Relaxed structures from a DFT study of these cases:
- C on O's site with added H near the interface of amorphous HfO2 on amorphous In3GaZn2O8
- C on O's site near the interface of amorphous HfO2 on amorphous In3GaZn2O8

They can include metastable forms and reference structures, such as a clean host or a free molecule. Learned potentials proposed many of the starting structures, and made any amorphous part.

A periodic cell (CGa10HHf40In30O159Zn20, charge +1), relaxed in r2SCAN:
261
Lattice="11 0 0 0 11 0 0 0 26.6804" pbc="T T T"
O 4.349 5.73 0.333
In 1.727 9.242 0.262
O 5.073 10.994 0.515
Ga 0.836 4.078 0.74
O 3.473 8.248 0.739
O 10.509 5.388 0.908
In 9.627 1.824 0.952
Zn 5.08 1.864 1.071
O 0.405 7.781 1.13
O 7.005 5.293 1.431
Zn 6.913 7.384 1.419
O 7.422 9.641 1.479
O 8.859 7.335 1.588
In 9.624 9.384 1.796
O 0.589 2.606 1.908
O 0.716 10.203 1.913
In 1.887 0.945 1.987
O 1.947 5.045 1.975
In 4.876 9.496 1.963
In 3.668 6.497 2.118
Zn 7.229 0.411 2.255
In 8.888 5.258 2.335
O 3.58 2.148 2.402
Ga 0.741 6.45 2.4
O 9.243 0.398 2.482
O 6.424 2.265 2.513
Zn 5.927 4.109 2.458
O 9.149 3.193 2.762
O 5.4 7.599 2.761
O 3.148 10.405 2.94
Zn 3.033 3.785 3.264
O 2.122 7.313 3.318
O 4.604 5.01 3.48
O 5.811 10.703 3.539
O 10.522 5.909 3.662
In 1.565 9.236 3.709
Zn 4.275 0.859 3.81
O 10.292 9.088 3.893
Zn 7.763 2.41 3.95
In 0 3.39 3.958
O 7.913 5.626 4.236
O 0.718 1.288 4.251
In 9.984 0.125 4.513
In 5.812 6.582 4.648
In 9.27 7.377 4.665
O 1.865 3.924 4.77
O 7.317 8.099 4.88
O 8.047 0.691 4.952
In 6.677 9.951 5.315
O 3.554 1.363 5.473
O 9.849 3.708 5.646
O 7.114 3.096 5.663
O 3.887 6.935 5.664
O 1.903 9.295 5.766
Ga 8.135 4.661 5.851
In 2.612 5.319 6.106
In 1.595 1.236 6.205
O 6.343 5.512 6.353
O 4.79 9.734 6.35
O 10.737 0.064 6.514
O 9.951 7.95 6.542
Ga 3.412 8.483 6.53
Zn 5.535 3.591 6.755
Ga 4.311 0.444 6.894
In 7.669 1.432 6.968
Zn 0.372 9.184 6.969
O 7.503 10.362 7.198
O 3.809 4.162 7.326
O 5.604 1.608 7.434
O 8.841 5.343 7.462
O 1.107 5.568 7.477
In 10.651 4.022 7.642
O 2.794 0.376 7.912
O 0.932 2.31 7.92
Ga 9.185 7.094 7.934
O 9.144 2.339 8.058
Zn 6.486 6.085 8.154
O 2.935 8.093 8.28
In 10.402 0.592 8.543
O 6.369 4.094 8.728
O 7.58 7.607 8.749
O 0.583 9.753 8.858
Zn 1.532 6.74 8.988
In 7.073 9.753 9.107
Zn 2.252 1.976 9.322
In 4.314 4.562 9.279
O 10.459 7.045 9.273
Zn 5.462 1.41 9.453
In 2.729 9.823 9.492
O 5.013 10.465 9.618
O 7.337 1.167 9.675
In 8.088 3.4 9.658
O 9.127 10.041 9.718
O 10.148 4.265 9.757
O 5.317 6.444 9.811
O 4.094 2.61 10.027
Ga 10.568 8.802 10.231
O 2.751 5.582 10.286
O 10.539 1.198 10.487
O 2.341 0.483 10.697
O 1.405 7.946 10.704
Ga 9.851 5.915 10.757
In 7.059 7.094 10.981
O 8.052 5.266 11.072
In 3.795 7.213 11.107
In 8.616 0.576 11.232
O 6.712 9.146 11.188
O 1.771 2.986 11.257
O 9.197 7.662 11.324
In 10.696 3.042 11.524
O 8.598 2.7 11.621
O 3.594 9.19 11.556
Ga 5.201 10.17 11.574
H 4.767 3.855 11.711
Zn 0.802 0.357 11.86
In 3.49 1.787 11.974
O 10.865 9.662 12.044
O 5.446 0.971 12.246
In 2.087 4.802 12.184
O 10.917 5.233 12.157
O 4.221 3.989 12.501
O 5.432 6.86 12.553
Zn 8.006 4.092 12.778
In 1.346 8.276 12.777
O 10.789 1.509 13.1
In 9.154 8.819 13.074
O 8.187 10.787 13.091
O 2.678 6.584 13.171
Ga 5.188 5.336 13.548
O 2.498 0.908 13.579
O 5.194 9.956 13.661
O 10.694 7.469 13.848
C 6.506 3.951 13.905
O 1.21 3.909 13.977
Zn 5.89 8.194 13.989
O 7.724 7.792 14.079
Hf 6.299 0.554 14.28
O 9.102 4.615 14.345
Hf 10.918 5.553 14.361
Zn 3.34 10.323 14.357
Zn 9.65 0.694 14.556
Hf 1.058 1.998 14.71
O 2.175 8.753 14.665
O 5.063 1.96 15.186
O 4.274 5.361 15.163
O 7.986 0.561 15.438
Hf 3.087 7.046 15.433
O 0.348 10.933 15.38
Zn 8.281 6.759 15.538
O 10.289 2.448 15.594
O 4.872 8.038 15.643
O 1.426 5.932 15.801
Hf 5.675 3.871 16.002
O 9.941 5.932 16.223
O 5.776 10.771 16.178
O 2.319 2.24 16.262
O 6.964 5.422 16.293
O 3.023 10.635 16.297
Hf 9.139 3.881 16.41
O 7.342 2.831 16.584
Hf 1.228 9.742 16.688
Hf 4.208 1.105 16.914
O 7.601 7.927 17.058
Hf 5.773 8.945 17.213
O 2.453 7.827 17.306
Hf 7.733 0.931 17.386
O 4.329 3.396 17.416
O 10.737 8.261 17.382
O 0.103 4.101 17.553
Hf 0.586 6.366 17.643
O 9.435 10.682 17.685
Hf 2.015 3.289 17.916
O 8.619 4.693 18.202
O 5.858 1.265 18.346
O 9.206 2.083 18.266
Hf 7.071 6.039 18.298
O 5.26 7.391 18.411
Hf 9 8.81 18.363
O 4.441 9.917 18.517
O 7.173 10.028 18.533
O 1.216 10.668 18.486
O 3.283 1.783 18.711
O 2.118 5.186 18.712
O 5.92 4.745 19.107
O 0.845 2.154 19.151
Hf 10.438 0.574 19.255
Hf 10.034 3.684 19.424
Hf 3.557 8.148 19.378
Hf 5.16 2.971 19.472
O 10.64 5.876 19.504
O 8.289 7.187 19.504
O 1.458 7.725 19.769
O 9.963 9.473 20.024
Hf 5.851 10.695 20.062
Hf 2.441 0.658 20.158
O 6.776 2.469 20.514
Hf 1.494 5.781 20.643
O 3.604 6.566 20.647
O 9.773 1.957 20.722
O 8.668 4.504 20.707
O 4.479 1.038 20.766
O 2.678 9.703 20.756
O 5.038 9.031 20.909
O 0.577 0.182 21.035
O 4.24 3.707 21.136
O 0.437 4.005 21.054
Hf 9.263 6.338 21.142
Hf 0.659 9.061 21.216
O 7.296 10.658 21.395
O 2.257 1.932 21.755
O 0.069 6.976 21.891
Hf 7.485 3.48 22.005
Hf 0.261 2.155 22.105
O 8.014 7.613 22.103
Hf 4.367 5.505 22.232
O 6.386 5.202 22.356
O 2.235 5.636 22.538
Hf 3.873 9.129 22.608
Hf 4.127 2.151 22.668
Hf 8.183 9.528 22.677
O 1.934 8.56 22.841
O 10.197 9.39 22.818
O 4.168 0.025 23.128
O 8.828 5.342 23.079
O 6.175 2.363 23.263
O 8.901 2.597 23.288
O 4.776 7.367 23.278
O 4.017 4.053 23.628
O 0.578 0.673 23.738
O 0.429 3.256 23.83
Hf 7.245 6.581 23.803
Hf 1.336 6.857 23.839
O 7.25 8.643 24.271
O 8.598 10.914 24.269
O 3.208 1.835 24.571
Hf 9.715 4.2 24.553
Hf 7.509 1.704 24.69
Hf 10.492 10.241 24.705
O 6.122 0.185 24.923
O 10.915 5.901 24.909
O 3.725 9.19 24.873
O 5.744 5.782 24.991
O 2.793 6.294 25.061
Hf 4.117 0.113 25.269
Hf 1.165 1.886 25.276
O 0.571 8.493 25.252
O 8.038 3.506 25.5
O 8.394 6.267 25.492
Hf 3.859 4.302 25.601
Hf 4.477 7.372 25.602
Hf 7.27 9.886 26.082
O 10.84 0.556 26.218
O 10.592 3.116 26.204
O 9.278 9.144 26.224
O 5.301 3.134 26.343
O 2.167 3.501 26.285
Zn 6.754 4.688 26.307
Hf 10.024 7.111 26.358
O 2.382 0.304 26.516
O 6.034 8.281 26.566
O 7.915 0.959 26.657

A periodic cell (CGa10HHf40In30O159Zn20, charge +2, net moment 1 μB), relaxed in r2SCAN:
261
Lattice="11 0 0 0 11 0 0 0 26.6804" pbc="T T T"
O 4.319 5.749 0.334
In 1.718 9.273 0.293
O 5.082 10.997 0.527
O 3.463 8.266 0.743
Ga 0.823 4.095 0.763
O 10.492 5.4 0.904
In 9.617 1.836 0.974
Zn 5.055 1.873 1.078
O 0.4 7.787 1.141
O 6.975 5.306 1.439
Zn 6.897 7.404 1.446
O 7.419 9.646 1.496
O 8.848 7.341 1.604
In 9.617 9.387 1.817
O 0.561 2.626 1.925
O 0.702 10.204 1.942
O 1.922 5.041 2.023
In 4.844 9.501 1.983
In 1.849 0.958 2.051
In 3.65 6.495 2.127
Zn 7.214 0.406 2.288
In 8.864 5.255 2.323
O 3.551 2.163 2.403
Ga 0.725 6.461 2.423
O 9.23 0.4 2.495
O 6.381 2.247 2.543
Zn 5.917 4.102 2.467
O 9.109 3.19 2.753
O 5.373 7.601 2.78
O 3.128 10.412 2.97
Zn 3.008 3.785 3.313
O 2.115 7.324 3.319
O 4.581 5.002 3.479
O 5.793 10.687 3.556
O 10.506 5.872 3.67
Zn 4.293 0.891 3.79
In 1.561 9.235 3.755
O 10.278 9.067 3.913
Zn 7.747 2.392 3.965
In 10.964 3.415 3.96
O 0.695 1.277 4.223
O 7.883 5.598 4.229
In 9.964 0.115 4.519
In 5.769 6.545 4.661
In 9.236 7.349 4.667
O 1.848 3.826 4.85
O 7.277 8.053 4.907
O 8.021 0.653 4.955
In 6.647 9.912 5.324
O 3.528 1.373 5.442
O 9.768 3.614 5.633
O 7.039 3.044 5.67
O 3.861 6.846 5.738
Ga 8.062 4.609 5.831
O 1.88 9.162 5.819
In 1.559 1.352 6.169
In 2.618 5.204 6.223
O 6.29 5.433 6.342
O 4.745 9.684 6.348
O 10.74 0.059 6.501
O 9.883 7.936 6.549
Ga 3.404 8.404 6.572
Ga 4.247 0.405 6.836
Zn 5.473 3.528 6.834
Zn 0.306 9.169 6.941
In 7.628 1.398 6.957
O 7.477 10.32 7.208
O 5.567 1.52 7.412
O 8.783 5.3 7.426
O 0.97 5.523 7.399
O 3.797 4.131 7.505
In 10.529 3.971 7.652
O 2.712 0.384 7.833
O 0.846 2.302 7.92
Ga 9.114 7.044 7.913
O 9.08 2.281 8.091
Zn 6.433 5.971 8.143
O 2.976 8.065 8.393
In 10.351 0.556 8.528
O 7.52 7.515 8.744
O 6.358 4.004 8.796
O 0.532 9.709 8.852
Zn 1.333 6.596 8.953
In 7.033 9.62 9.075
Zn 2.12 2.014 9.35
O 10.361 6.978 9.272
Zn 5.413 1.226 9.403
In 2.634 9.943 9.395
In 4.35 4.377 9.546
O 4.904 10.302 9.571
O 7.28 1.142 9.713
O 9.082 9.972 9.701
In 8.03 3.29 9.764
O 10.029 4.212 9.801
O 5.319 6.336 9.765
O 4 2.372 9.891
O 2.648 5.559 10.119
Ga 10.523 8.73 10.232
In 3.666 7.355 10.443
O 10.461 1.166 10.494
O 1.316 7.824 10.686
O 2.303 0.444 10.764
Ga 9.776 5.857 10.796
In 6.979 7.01 11.029
O 6.619 9.048 11.117
In 8.572 0.492 11.198
O 1.666 2.956 11.159
O 7.978 5.189 11.224
O 9.139 7.598 11.333
Ga 5.099 10.031 11.539
In 10.642 2.983 11.613
O 3.507 9.033 11.602
Zn 0.734 0.309 11.825
O 8.545 2.622 11.789
In 3.538 1.88 11.916
O 4.024 4.065 12.042
In 2.038 4.816 12.036
O 10.852 9.597 12.018
O 5.428 0.797 12.154
O 10.868 5.18 12.179
H 6.218 2.977 12.327
O 5.408 6.714 12.538
In 1.442 8.268 12.734
Zn 8.159 4.188 12.939
O 8.104 10.631 12.998
In 9.204 8.727 13.098
O 10.877 1.427 13.174
Ga 5.003 5.075 13.205
C 6.239 3.417 13.327
O 2.27 6.392 13.442
O 2.785 1.037 13.676
O 5.258 9.805 13.671
O 1.266 3.836 13.948
O 10.753 7.495 13.895
Zn 5.863 7.962 13.975
Hf 6.481 0.347 14.055
O 7.742 7.74 14.095
O 5.925 2.458 14.268
O 9.25 4.612 14.412
Hf 0.129 5.589 14.375
Zn 3.434 10.31 14.355
O 2.296 8.719 14.624
Hf 1.233 1.98 14.704
Zn 9.81 0.693 14.755
O 4.417 5.266 14.968
O 8.085 0.356 15.402
Hf 3.108 6.963 15.367
O 0.497 10.905 15.379
Zn 8.411 6.782 15.554
O 10.458 2.415 15.689
O 4.884 7.978 15.67
Hf 5.858 3.95 15.829
O 1.562 5.777 15.962
O 5.736 0.141 16.079
O 10.07 5.971 16.235
O 6.99 5.508 16.279
O 3.097 10.59 16.282
O 2.43 2.222 16.362
O 7.511 2.826 16.353
Hf 9.295 3.884 16.415
Hf 1.31 9.726 16.727
O 7.598 7.97 17.036
O 4.759 3.108 17.141
Hf 4.172 1 17.174
Hf 5.77 9.009 17.16
Hf 7.754 0.97 17.313
O 2.432 7.842 17.276
O 10.745 8.311 17.394
O 0.061 4.122 17.644
Hf 0.636 6.453 17.691
O 9.453 10.741 17.685
Hf 1.896 3.324 17.941
O 8.587 4.716 18.176
O 9.189 2.123 18.28
Hf 7.106 6.093 18.27
Hf 8.998 8.866 18.347
O 5.272 7.588 18.417
O 5.973 1.297 18.463
O 4.424 10.143 18.455
O 7.164 10.064 18.458
O 1.278 10.732 18.487
O 3.338 2.034 18.834
O 2.154 5.163 18.762
O 5.802 4.875 18.986
O 0.845 2.165 19.186
Hf 10.436 0.609 19.276
Hf 3.562 8.237 19.434
Hf 5.243 3.065 19.473
Hf 9.964 3.722 19.476
O 10.648 5.919 19.511
O 8.306 7.248 19.494
O 1.467 7.762 19.754
O 9.983 9.53 20.008
Hf 5.9 10.775 20.069
Hf 2.454 0.752 20.199
O 6.806 2.62 20.557
O 3.614 6.645 20.646
O 9.763 1.992 20.74
O 8.613 4.596 20.696
Hf 1.489 5.808 20.66
O 4.505 1.07 20.798
O 2.675 9.767 20.759
O 5.022 9.105 20.866
O 0.591 0.233 21.053
O 4.291 3.766 21.147
O 0.398 4.048 21.076
Hf 9.265 6.405 21.152
Hf 0.665 9.112 21.226
O 7.348 10.711 21.38
O 2.259 2 21.786
O 0.077 7.029 21.893
Hf 0.244 2.197 22.147
Hf 7.507 3.579 22.092
O 8.021 7.662 22.115
Hf 4.365 5.553 22.244
O 6.381 5.276 22.387
O 2.237 5.683 22.536
Hf 3.881 9.179 22.626
Hf 4.149 2.205 22.685
Hf 8.198 9.578 22.694
O 1.946 8.607 22.84
O 10.207 9.433 22.82
O 4.168 0.073 23.145
O 8.817 5.358 23.08
O 6.195 2.414 23.284
O 8.941 2.635 23.31
O 4.792 7.422 23.272
O 4.02 4.1 23.633
O 0.578 0.713 23.757
Hf 7.241 6.633 23.829
O 0.451 3.302 23.856
Hf 1.336 6.906 23.852
O 7.256 8.691 24.282
O 8.612 10.953 24.276
O 3.224 1.887 24.596
Hf 9.728 4.236 24.584
Hf 7.523 1.726 24.714
Hf 10.498 10.274 24.73
O 6.125 0.222 24.935
O 10.915 5.945 24.91
O 3.734 9.225 24.873
O 5.741 5.825 25.006
O 2.793 6.327 25.05
Hf 4.117 0.148 25.288
Hf 1.174 1.912 25.305
O 0.579 8.528 25.263
O 8.03 3.542 25.501
O 8.398 6.291 25.496
Hf 3.847 4.318 25.612
Hf 4.468 7.403 25.62
Hf 7.259 9.912 26.107
O 10.846 0.572 26.242
O 10.583 3.125 26.214
O 9.273 9.167 26.235
O 2.154 3.538 26.305
Zn 6.737 4.709 26.313
O 5.29 3.158 26.363
Hf 10.02 7.138 26.371
O 2.384 0.331 26.532
O 6.035 8.295 26.574
O 7.914 0.981 26.668

A periodic cell (CGa10HHf40In30O159Zn20, charge +2, net moment 1 μB), relaxed in r2SCAN:
261
Lattice="11 0 0 0 11 0 0 0 26.6804" pbc="T T T"
O 4.333 5.734 0.338
In 1.725 9.255 0.281
O 5.074 0.004 0.526
O 3.471 8.255 0.743
Ga 0.834 4.086 0.756
O 10.511 5.399 0.916
In 9.63 1.83 0.959
Zn 5.062 1.88 1.063
O 0.401 7.789 1.145
O 6.992 5.298 1.443
Zn 6.908 7.391 1.431
O 7.42 9.639 1.488
O 8.856 7.338 1.601
In 9.624 9.386 1.804
O 0.574 2.616 1.92
O 0.712 10.209 1.933
In 1.876 0.957 1.996
O 1.939 5.041 2.009
In 4.871 9.497 1.969
In 3.663 6.496 2.126
Zn 7.219 0.413 2.244
In 8.881 5.266 2.33
O 3.563 2.172 2.394
Ga 0.736 6.454 2.417
O 9.236 0.402 2.485
O 6.395 2.26 2.517
Zn 5.911 4.112 2.465
O 9.139 3.203 2.764
O 5.393 7.601 2.78
O 3.147 10.415 2.941
Zn 3.013 3.791 3.299
O 2.122 7.321 3.322
O 4.593 5.009 3.495
O 5.813 10.701 3.554
O 10.526 5.88 3.682
In 1.579 9.241 3.729
Zn 4.295 0.887 3.767
Zn 7.756 2.406 3.923
O 10.293 9.078 3.905
In 10.975 3.413 3.976
O 0.694 1.296 4.246
O 7.919 5.634 4.241
In 9.986 0.116 4.508
In 5.794 6.578 4.663
In 9.266 7.373 4.676
O 1.851 3.869 4.83
O 8.046 0.679 4.938
O 7.31 8.088 4.93
In 6.675 9.946 5.331
O 3.513 1.363 5.419
O 7.078 3.106 5.622
O 9.802 3.616 5.687
O 3.87 6.875 5.711
Ga 8.119 4.656 5.841
O 1.905 9.238 5.794
In 1.563 1.304 6.185
In 2.609 5.25 6.187
O 4.779 9.687 6.35
O 6.344 5.5 6.358
O 10.735 0.065 6.526
O 9.951 7.949 6.556
Ga 3.406 8.426 6.561
Zn 5.515 3.6 6.747
Ga 4.267 0.408 6.793
In 7.692 1.472 6.889
Zn 0.365 9.191 6.971
O 7.491 10.406 7.233
O 5.603 1.558 7.319
O 3.824 4.139 7.416
O 8.841 5.331 7.449
O 1.054 5.511 7.503
In 10.57 3.983 7.701
O 2.78 0.372 7.865
O 0.868 2.289 7.937
Ga 9.211 7.064 7.938
O 9.039 2.266 8.191
Zn 6.498 6.047 8.165
O 2.953 8.058 8.344
In 10.389 0.578 8.56
O 6.4 4.061 8.73
O 7.607 7.566 8.76
O 0.574 9.719 8.899
Zn 1.512 6.665 8.996
In 7.083 9.645 9.079
Zn 5.375 1.289 9.232
Zn 2.206 1.977 9.305
O 10.456 7.018 9.305
In 4.41 4.45 9.406
In 2.725 9.859 9.447
O 5.009 10.374 9.595
O 9.104 10.076 9.723
In 8.015 3.372 9.831
O 10.072 4.234 9.822
O 5.365 6.411 9.819
O 4.034 2.471 9.907
O 7.107 1.349 10.076
O 2.791 5.508 10.249
Ga 10.561 8.77 10.255
O 10.535 1.231 10.512
O 2.361 0.481 10.695
Ga 9.813 5.894 10.803
O 1.437 7.807 10.758
In 3.786 7.24 10.923
In 7.057 7.079 11.05
O 8.02 5.252 11.181
O 6.754 9.153 11.157
In 8.665 0.568 11.264
O 1.752 2.966 11.28
O 9.209 7.669 11.346
H 6.182 1.314 11.397
Ga 5.2 10.063 11.547
In 10.646 3.049 11.634
O 3.554 9.179 11.562
Zn 0.835 0.367 11.845
O 8.576 2.695 11.846
In 3.551 1.853 11.92
O 10.936 9.64 12.029
O 5.586 0.93 12.126
In 2.076 4.787 12.122
O 10.936 5.236 12.17
O 4.623 3.697 12.373
O 5.454 7.106 12.532
In 1.47 8.271 12.774
Zn 7.677 4.058 12.928
O 10.86 1.472 13.137
O 2.966 6.416 13.085
In 9.252 8.821 13.109
O 8.204 10.765 13.093
C 5.652 4.084 13.226
O 2.602 0.974 13.563
Ga 4.737 5.766 13.59
O 5.221 10.06 13.63
O 10.804 7.449 13.817
O 1.227 3.946 13.98
Zn 5.978 8.321 14.002
O 7.787 7.834 14.09
Hf 6.449 0.511 14.34
O 9.024 4.611 14.309
Hf 10.886 5.529 14.355
Zn 3.378 10.388 14.4
Zn 9.736 0.721 14.623
O 2.283 8.735 14.642
Hf 1.151 2.018 14.71
O 5.101 1.926 15.033
O 4.271 5.516 15.397
O 0.456 10.998 15.415
O 8.122 0.282 15.485
Zn 8.22 6.732 15.53
O 10.351 2.488 15.577
O 4.92 8.168 15.625
Hf 5.675 3.892 15.676
Hf 3.108 7.176 15.696
O 1.41 6.043 15.794
O 2.42 2.405 16.248
O 7.382 2.704 16.212
O 9.899 5.921 16.206
O 5.845 10.842 16.209
O 6.976 5.346 16.262
O 3.054 10.737 16.327
Hf 9.085 3.857 16.363
Hf 1.265 9.819 16.773
Hf 4.305 1.222 16.887
O 7.601 7.919 17.062
O 4.705 3.373 17.288
Hf 5.802 8.978 17.252
Hf 7.763 0.893 17.367
O 2.519 8.005 17.414
O 10.758 8.268 17.386
O 0.042 4.121 17.553
Hf 0.468 6.324 17.619
O 9.486 10.679 17.713
Hf 1.923 3.329 17.929
O 9.159 2.094 18.243
O 8.546 4.64 18.175
Hf 7.032 6.027 18.29
O 5.92 1.292 18.355
O 5.237 7.412 18.381
Hf 9.012 8.801 18.374
O 4.487 9.963 18.547
O 7.213 10.043 18.537
O 1.242 10.722 18.53
O 3.322 1.943 18.694
O 2.087 5.223 18.653
O 0.811 2.164 19.128
Hf 10.418 0.581 19.302
O 5.909 4.858 19.294
Hf 9.975 3.695 19.428
Hf 3.578 8.21 19.441
Hf 5.222 3.032 19.464
O 10.608 5.906 19.492
O 8.267 7.174 19.485
O 1.48 7.777 19.828
O 9.971 9.479 20.037
Hf 2.465 0.729 20.14
Hf 5.87 10.746 20.076
O 6.793 2.48 20.529
Hf 1.487 5.825 20.638
O 3.604 6.565 20.618
O 9.758 1.983 20.721
O 8.648 4.53 20.706
O 4.48 1.069 20.752
O 2.692 9.776 20.78
O 5.048 9.063 20.927
O 0.585 0.224 21.04
O 0.429 4.027 21.019
O 4.257 3.712 21.141
Hf 9.248 6.363 21.157
Hf 0.675 9.102 21.245
O 7.322 10.681 21.398
O 2.255 1.972 21.745
O 0.063 6.989 21.89
Hf 7.481 3.507 22.032
Hf 0.26 2.191 22.113
O 8.005 7.635 22.105
Hf 4.372 5.52 22.212
O 6.386 5.221 22.39
O 2.234 5.663 22.52
Hf 3.882 9.164 22.637
Hf 4.131 2.184 22.673
Hf 8.188 9.546 22.692
O 10.201 9.406 22.83
O 1.945 8.58 22.851
O 4.177 0.065 23.137
O 8.827 5.358 23.077
O 6.176 2.38 23.272
O 8.903 2.621 23.295
O 4.774 7.382 23.276
O 4.013 4.082 23.622
O 0.572 0.7 23.741
O 0.432 3.287 23.829
Hf 7.241 6.598 23.818
Hf 1.338 6.871 23.841
O 7.25 8.658 24.283
O 8.602 10.931 24.28
O 3.206 1.868 24.58
Hf 9.71 4.225 24.568
Hf 7.51 1.716 24.704
Hf 10.496 10.26 24.72
O 6.125 0.2 24.935
O 10.919 5.92 24.914
O 3.742 9.216 24.877
O 5.746 5.805 25.01
O 2.792 6.306 25.057
Hf 4.119 0.142 25.28
Hf 1.165 1.908 25.282
O 0.577 8.509 25.262
O 8.034 3.521 25.509
O 8.405 6.268 25.496
Hf 3.852 4.312 25.599
Hf 4.473 7.385 25.61
Hf 7.267 9.894 26.093
O 10.845 0.57 26.23
O 10.59 3.128 26.206
O 9.279 9.154 26.232
O 5.298 3.141 26.332
O 2.161 3.521 26.294
Zn 6.745 4.695 26.317
Hf 10.029 7.124 26.365
O 2.382 0.32 26.522
O 6.031 8.289 26.578
O 7.913 0.969 26.671
